DFT results

## PdCo2Ge2 (P4/mbm), (100) surface, 13.6 Å film
GGA-PBEsol results
E_vac − EF: 4.85 eV

## LaY₄Se₅ (#166), (11-20) surface plane, 8.1 Å film
GGA-PBEsol results
electronic density of states near the Fermi level (within about 0.2 eV): 0.617 states/eV per atom

## Mg₁₄AlSn (#38)
GGA-PBEsol results
remark: doubtful
electronic density of states near the Fermi level (within about 0.4 eV): 0.384 states/eV per atom

## Hf₂ZrNbS₈ (#6), neutral sulfur monovacancy (site 1 of 8), 24-atom cell
r²SCAN results
electronic density of states near the Fermi level (within about 0.4 eV): 0.358 states/eV per atom

## SnPt₃Se₈ (#164), neutral platinum monovacancy (site 2 of 2), 36-atom cell
r²SCAN+D3(BJ) results
electronic density of states near the Fermi level (within about 0.4 eV): 0.304 states/eV per atom

## TiAgZn₂ (#123)
r²SCAN results
calculated bandgap: 0.00 eV

## AcHO₂ (#11), (100) surface plane, 4.3 Å film
HSE results
surface energy γ: 0.46 J/m^2

## paratellurite (TeO₂), iron replacing tellurium, 1 in 16
r²SCAN results
remark: doubtful
ΔE_sub: 0.32 eV

## BaSrCu2Si2 (P-3m1), (11-20) surface, 6.1 Å film
HSE results
calculated bandgap: 0.00 eV

## CaZnIn (P31m), neutral Zn vacancy, 27-atom cell, from the pure elements
PET-OMAD-S (machine-learned potential) results
formation energy: 1.03 eV

## W2Co (I4/mcm)
SCAN+rVV10 results
electronic density of states near the Fermi level (within about 0.2 eV): 0.801 states/eV per atom

## GeBi₂S₂Te₂ (#160), 2D form, 1 layer
LDA results
energy of cleavage: 0.35 J/m^2

## Mo6S7Br (P1), middle pair
r²SCAN results
shortest Br–Br distance: 4.131 angstrom

## NbNiAl₂ (#123), (110) surface plane, 8.0 Å film
PET-OMat-S (machine-learned potential) results
surface energy γ: 1.74 J/m^2

## Ta₄V₃ (#191), neutral tantalum antisite on the vanadium site, 28-atom cell
r²SCAN results
largest host-atom relaxation distance: 0.066 angstrom

## Cs₂HgClBr₃ (#71), (100) surface plane, 13.6 Å film
BEEF-vdW results
IP: 5.56 eV

## La₂NTe (#66), selenium replacing tellurium, 1 in 8
r²SCAN results
a-axis lattice constant: 5.843 angstrom
unit-cell edge length b: 13.35 angstrom
unit cell dimension c: 5.940 angstrom
average of the 16 shortest interatomic distances from the doping site: 3.774 angstrom
relative change in volume per atom: -1.116 %

## BaCdOPo (#186)
GGA-PBEsol results
remark: without LO-TO splitting
top zone-centre optical mode: 482 1/cm

## Fe₈Pt (#139)
MEAM (force field) results
C44: 128.8 GPa
isotropic Poisson ratio (VRH): 0.326
longitudinal wave velocity of the polycrystalline aggregate: 5.294 km/s
transverse sound velocity vt of the polycrystalline aggregate: 2.690 km/s
Debye temperature from elastic wave velocities: 390.9 K

## YbBr2 (Pnnm)
r²SCAN results
remark: doubtful: two programs disagree under PBEsol
heat of formation: -2.54 eV atom⁻¹

## ScTaO4 (P21)
r²SCAN results
heat of formation: -3.48 eV atom⁻¹

## Zr₃Nb₂Ge₃ (#193)
optB88-vdW results
electronic density of states near the Fermi level (within about 0.4 eV): 0.605 states/eV per atom

## LaY₂Ni₄Zn₂ (#12), (010) surface plane, 8.2 Å film
GGA-PBEsol results
surface energy γ: 1.51 J/m^2

## CdSiN₂ (#33), (010) surface plane, 10.0 Å film
r²SCAN+SOC results
EA: 3.90 eV

## LiSc₂NbO₆ (#146), tungsten replacing niobium, 1 in 4
WC results
remark: doubtful: differences from other cells or methods may come from unequal k-meshes, smearings or other settings
largest on-site spin moment: 0.494 Bohr magnetons

## ordered Cd₀.₇₅Hg₀.₂₅Se (#38)
GGA-PBEsol results
mean atomic volume: 28.4 Å^3/atom

## Ca₃MgO₄ (#65)
MACE-MPA-0 (machine-learned potential) results
bulk modulus: 111 GPa

## Y₆Sb₂As₃Te (#2), neutral antimony antisite on the arsenic site (site 1 of 2), 36-atom cell
r²SCAN+SOC results
electronic density of states near the Fermi level (within about 0.4 eV): 0.206 states/eV per atom

## LaScGa₂ (#225), (110) surface plane, 12.5 Å film
LDA results
E_vac − EF: 3.72 eV

## NbAu₂ (#191), (11-20) surface plane, 4.6 Å film
PET-OMat-S (machine-learned potential) results
surface energy γ: 1.23 J/m^2

## NaNiO₂ (#14), (010) surface plane, 4.5 Å film
GGA-PBEsol results
E_vac − EF: 3.77 eV

## ordered Ga₀.₅Al₀.₅As₀.₅Sb₀.₅ (#8), (010) surface plane, 8.0 Å film
HSE results
calculated bandgap: 0.00 eV